Calculated properties

Within PBEsol, KInSe2 (space group I-42d) is found to have an electron effective mass of 0.24 m_0.
Within RPBE, Ga<sub>3</sub>InO<sub>6</sub> (space group Cm) is found to have an electron effective mass of 0.23 m_0.
Within AM05, SrAl2ZrO6 (space group I-42m) is found to have an electron effective mass of 1.26 m_0.
Within PBE, AlInSc<sub>2</sub>N<sub>4</sub> (space group P2/m) is found to have an electron effective mass of 0.51 m_0.
La3Y3TaNbO14 (space group P1) was studied in PBEsol (remark: doubtful), where its electron effective mass equals 1.60 m_0.
Within PBE, InGa2AlAs4 (space group R3m) (-3% uniaxial strain along [0001]) (remark: doubtful: the gap is so narrow that the bands may be inverted) is found to have an electron effective mass of 0.03 m_0.
Hf<sub>3</sub>SiO<sub>8</sub> (space group Immm) (-2.25% biaxial strain in the (100) plane) was studied in PBEsol, where its electron effective mass equals 0.90 m_0.
Sr<sub>6</sub>SiGeO<sub>2</sub> (space group Pmma) (+1.6% biaxial strain in the (001) plane) was studied in PBE (remark: doubtful: the gap is so narrow that the bands may be inverted), where its electron effective mass equals 0.11 m_0.
Zn<sub>4</sub>SSe<sub>2</sub>Te (space group Pmm2) (+2% uniaxial strain along [100], other dimensions held) was studied in GLLB-SC, where its electron effective mass equals 0.13 m_0.
Within r2SCAN+rVV10, MoW<sub>3</sub>S<sub>4</sub>Se<sub>4</sub> (space group Pm) (-0.75% uniaxial strain along [010]) (remark: doubtful) is found to have an electron effective mass of 0.60 m_0.
Within PBEsol, BiZrCaKO<sub>6</sub> (space group F-43m) is found to have an electron effective mass of 0.34 m_0.
Within PBE, Bi<sub>2</sub>Na<sub>2</sub>S<sub>3</sub>Te (space group Cm) (+0.8% uniaxial strain along [100]) is found to have an electron effective mass of 0.22 m_0.
spinel lithium zinc niobate (-0.8% uniaxial strain along [001]) was studied in vdW-DF-cx, where its electron effective mass equals 0.91 m_0.
Within r2SCAN+rVV10+SOC, In<sub>2</sub>Sc<sub>2</sub>YN<sub>5</sub> (space group Imm2) is found to have an electron effective mass of 0.32 m_0.
PbHfBa<sub>2</sub>O<sub>6</sub> (space group P4/mmm) was studied in PBE (remark: doubtful: the gap is so narrow that the bands may be inverted), where its electron effective mass equals 0.16 m_0.
Within PBEsol, zinc blende silicon carbide (+1.5% biaxial strain in the (001) plane) is found to have an electron effective mass of 0.29 m_0. In experiments on unstrained SiC (zincblende, F-43m), the electron mass is 0.31 m_e.